Calculated properties

r²SCAN predicts that Hf2Te in C2/m has an average Bader charge of Hf of 0.60 e and an average Bader charge of Te of -1.21 e.

r²SCAN predicts that Sr2YBiO6 in P21/c has a cell volume per atom of 14.8 Å³ per atom.

r²SCAN gives La3Co2 in R-3c a cell volume per atom of 26.8 Å³ per atom.

r²SCAN gives BaSr2RhO5 in Immm a hole mass along the a-axis of 3.0 mₑ and a b-axis hole effective mass of 3.8 mₑ.

HSE06 predicts that Rb2ZnCoF6 in Fm-3m has a maximum magnitude of the atomic-sphere moment μ(Co) of 2.67 μ_B.

r²SCAN gives Y6TeSe2S3 in C2/m a cell volume per atom of 23.4 Å³ per atom.

r2SCAN+rVV10 predicts that Na2CeSbSe4 in P2/m has a b-axis hole effective mass of 22 mₑ.

r²SCAN gives Y5Ni2Sb in I4/mcm a cell volume per atom of 24.4 Å³ per atom.

r²SCAN gives Pd3InSb2 in P21/m a cell volume per atom of 19.6 Å³ per atom.

r2SCAN+rVV10 shifted to the HSE06 gap predicts that BaGd2Te4 in Pnma has a zero-frequency electronic refractive index of 2.78, a high-frequency dielectric constant ε∞ of 7.71, a real refractive index (589 nm) of 3.28, an optical birefringence (λ → ∞) of 0.068, a Δn at 589 nm of 0.142 and an absorption threshold for vertical transitions at α = 1 μm⁻¹ of 1.92 eV.

r²SCAN predicts that TiVW in Imma has an average atomic basin volume of titanium from Bader analysis of 11.3 Å3, an average atomic basin volume of vanadium from Bader analysis of 13.3 Å3 and an average atomic basin volume of tungsten from Bader analysis of 22.9 Å3.

HSE06 gives BaAlSbSe4 in P2_1/m a theoretical smallest direct gap of 2.42 eV, a theoretical Eg (with SOC) of 2.33 eV and a theoretical Eg^dir (with SOC) of 2.33 eV.